DFT results

According to HSE06, CsFePuCl6 (C2) has a calculated band-gap energy of 3.4 eV.
According to r²SCAN, TiWC$_2$ (R-3m) has a formation energy of -0.5 eV/atom.
At the r2SCAN+rVV10 level, Tl3PuCl6 (P21/c) shows a μ_Pu of 4.70 μ_B.
At the r²SCAN level, Zr$_2$Ni$_2$Bi (P4/mbm) shows a calculated electronic band gap E$_g$ with SOC included of 0.00 eV.
At the r²SCAN level, Rb3NaCd2F9 (P-3m1) shows an orbital-resolved DOS at E$_F$ for Cd 4d (eV⁻¹ per Cd atom) of 0.33 and an orbital-resolved DOS at E$_F$ for F 2p (eV⁻¹ per F atom) of 0.27.
At the r²SCAN level, Ca$_2$Pt$_4$GaSn$_3$ (P-4m2) shows a ρ of 9.97 g/cc.
According to r²SCAN, Lu$_2$Pd$_2$In (P4/mbm) has an imaginary dielectric function ε$_2$ (interband only) at 0.5 eV of 100, an imaginary dielectric function ε$_2$ (interband only) at 0.75 eV of 61, an imaginary dielectric function ε$_2$ (interband only) at 1 eV of 41, an imaginary dielectric function ε$_2$ (interband only) at 1.25 eV of 25, an imaginary dielectric function ε$_2$ (interband only) at 1.5 eV of 20 and an imaginary dielectric function ε$_2$ (interband only) at 2 eV of 12.
According to r²SCAN, Mg$_3$Ag (P6$_3$cm) has a real part ε$_1$ of the complex permittivity for 633 nm light of -24 and an ε″(633 nm) of 25.
According to r²SCAN, Ba$_2$Pt$_4$Ge$_3$As (P-4m2) has a 400–700 nm absorption cross section per volume of a sphere in water in the small-particle limit of 26 μm²/μm³ and a 700–1350 nm absorption cross section per volume of a sphere in water in the small-particle limit of 5.6 μm²/μm³.
At the r²SCAN level, YFe$_2$GeSi (I4mm) shows an elastic modulus c$_{11}$ of 184 GPa, an elastic modulus c$_{12}$ of 99.0 GPa, an elastic modulus c$_{13}$ of 74.5 GPa, an elastic modulus c$_{33}$ of 220 GPa, an elastic modulus c$_{44}$ of 69.1 GPa and an elastic modulus c$_{66}$ of 92.2 GPa.
At the r²SCAN level, D023 Cu$_3$Zn shows an imaginary dielectric function ε$_2$ (interband only) at 3 eV of 7.1 and an imaginary dielectric function ε$_2$ (interband only) at 5 eV of 6.0.
At the r2SCAN+U level, NiPtGeO$_6$ (P-31c) shows an avg. Bader charge (Ni) of 1.46 e, an avg. Bader charge (Pt) of 1.85 e, an avg. Bader charge (Ge) of 2.53 e and an avg. Bader charge (O) of -0.97 e.